r²SCAN run on Y2NiRhAl intermetallic (Imm2) finished: width of the hyperbolic frequency range = 0.00 eV, average interband ε₂ between 800 and 2500 nm = 32